{"compound": "LaTi2BiO6", "space_group": "R32, No. 155", "method": "MACE-MPA-0 (machine-learned potential)", "heat of formation [eV per atom]": -2.77}
{"compound": "PbZnSSe", "space_group": "P3m1, No. 156", "method": "PET-MAD-S 1.6 (machine-learned potential)", "heat of formation [eV per atom]": -0.64}
{"compound": "Cu5HgSbO6", "space_group": "P-31c, No. 163", "method": "DFT-PBE", "remark": "doubtful", "heat of formation [eV per atom]": -0.60}
{"compound": "Ba2SnRuO6", "space_group": "P4/mmm", "method": "DFT-PBE", "heat of formation [eV per atom]": -1.92}
{"compound": "CoPtPd2Si4", "space_group": "Pm, No. 6", "method": "PET-OMat-S (machine-learned potential)", "heat of formation [eV per atom]": -0.56}
{"compound": "PbGeO2", "space_group": "P4/nmm", "method": "rVV10", "heat of formation [eV per atom]": -1.18}
{"compound": "MgHgZnTe3", "space_group": "P3m1, No. 156", "method": "PBE+D3", "remark": "doubtful: it includes the strain energy of another functional's geometry", "heat of formation [eV per atom]": -0.42}
{"compound": "TaZrSi2", "space_group": "Pmc2_1, No. 26", "method": "DFT-PBE", "heat of formation [eV per atom]": -0.66}
{"compound": "WMoS2Te2", "space_group": "P-6m2, No. 187", "method": "optB88-vdW", "heat of formation [eV per atom]": -0.51}
{"compound": "AgIn4", "space_group": "P-6m2", "method": "SevenNet-l3i5 (machine-learned potential)", "heat of formation [eV per atom]": 0.00}
{"compound": "FeCoO2", "space_group": "P-3m1", "method": "DFT-PBE", "remark": "doubtful: it includes the strain energy of another functional's geometry", "heat of formation [eV per atom]": -0.68}
{"compound": "tantalum monophosphide", "space_group": "P-6m2, No. 187", "method": "revPBE", "heat of formation [eV per atom]": -0.93}
{"compound": "Y3ScSi6N8O6", "space_group": "Cm, No. 8", "method": "DFT-PBE", "remark": "doubtful: it includes the strain energy of another functional's geometry", "heat of formation [eV per atom]": -1.98}
{"compound": "Na3Cl2Br", "space_group": "P-6m2, No. 187", "method": "PBE+D3(BJ)", "remark": "doubtful: it includes the strain energy of another functional's geometry", "heat of formation [eV per atom]": -1.87}
{"compound": "BaPbCu2O4", "space_group": "Amm2, No. 38", "method": "DFT-PBE", "heat of formation [eV per atom]": -1.20}
{"compound": "MgB2Cl8", "space_group": "P-3m1, No. 164", "method": "PBE+D3(BJ)", "heat of formation [eV per atom]": -1.11}
{"compound": "YGaN2", "space_group": "Cm, No. 8", "method": "DFT (LDA)", "heat of formation [eV per atom]": -1.37}
{"compound": "Ba2FeTaO6", "space_group": "P4/mmm", "method": "RPBE", "remark": "doubtful: it includes the strain energy of another functional's geometry", "heat of formation [eV per atom]": -2.35}
{"compound": "CuSbCl2I2", "space_group": "P3m1, No. 156", "method": "PBE+D3(BJ)", "heat of formation [eV per atom]": -0.40}
{"compound": "Fe5Mn3Pt2", "space_group": "R-3m, No. 166", "method": "LAK", "remark": "doubtful: it includes the strain energy of another functional's geometry", "heat of formation [eV per atom]": 0.05}
{"compound": "DyLaCr10", "space_group": "Immm, No. 71", "method": "DFT-PBE", "heat of formation [eV per atom]": 0.37}
{"compound": "Ca2Hg2CTe", "space_group": "P-6, No. 174", "method": "DFT-PBE", "heat of formation [eV per atom]": 0.02}
{"compound": "W3Nb3Co7", "space_group": "R3m", "method": "DFT-PBEsol", "heat of formation [eV per atom]": -0.15}
{"compound": "ZnCuO2", "space_group": "P4mm, No. 99", "method": "DFT-r2SCAN", "remark": "doubtful: it includes the strain energy of another functional's geometry", "heat of formation [eV per atom]": -0.90}